crystal  symmetry  system  measured  functional  remark  result
Al4PAsSb2  Cm  (010) surface, 8.3 Å film  -  DFT (PBEsol)  -  calculated smallest direct gap 1.126 eV
Ag1 Ca1 La1 Se3  Cmcm, orthorhombic  Ag_La⁰, simulation box of 36 atoms  -  r2SCAN meta-GGA  -  mean outward displacement of first-shell atoms from the defect site -0.141 Å; maximum host-atom displacement 0.411 Å
Ni1 Ti2  Cmcm, orthorhombic  -  Ni1 Ti2 (Fd-3m): formation enthalpy -20 kcal/mol (298 K)  DFT (PBEsol)  -  ΔHf -0.30 eV per atom
Sb5 Ti11  C2, monoclinic  B_i⁰, simulation box of 32 atoms  -  GAM  -  density of electronic states g(E) within roughly 0.4 eV on either side of the Fermi level 0.980 states/eV per atom
YSeF  P4/nmm  O substituting for F, 1 in 16  -  r2SCAN meta-GGA  -  cell length a 3.874 Å; lattice parameter c 7.060 Å; average distance from the impurity site to the 8 nearest atoms 2.549 Å; relative change in volume per atom -0.269 %
TlInTe  Cmc21  -  -  DFT (PBEsol)  -  average volume per atom 32.4 Å^3/atom
Ge1 O1 Zr3(110)  Cmcm, orthorhombic  film thickness 6.7 Å  -  DFT (PBEsol)  -  calculated band gap 0.00 eV
calcium fluoride  P-62m, hexagonal  V_Ca⁰ (site 1 of 2), simulation box of 27 atoms  -  r2SCAN meta-GGA  -  mean outward displacement of first-shell atoms from the defect site 0.130 Å; maximum host-atom displacement 0.210 Å
Co1 Fe1 Pt1  Imm2, orthorhombic  -  -  SevenNet-0 (machine-learned potential)  -  compression modulus 171 GPa
ordered Hf0.5Ti0.5WO4  Imm2, orthorhombic  -  -  PBEsol+U  -  density of electronic states g(E) within roughly 0.4 eV on either side of the Fermi level 0.408 states/eV per atom
Cu2 Ge3 O8  C2/m, monoclinic  -  -  DFT (PBEsol)  not the ground state  shear modulus (VRH average) 72.55 GPa; modulus of elasticity (Hill average) 187.6 GPa; maximum local spin moment 0.626 μB; ν (Hill average) 0.293; polycrystalline longitudinal elastic wave velocity vl 6.518 km s⁻¹; transverse wave speed cT in a polycrystalline solid 3.527 km s⁻¹
Ni2AgCu5  Pmm2  (110) surface, 8.3 Å film  -  HSE06 hybrid DFT  -  density of electronic states g(E) within roughly 0.2 eV on either side of the Fermi level 0.280 states/eV per atom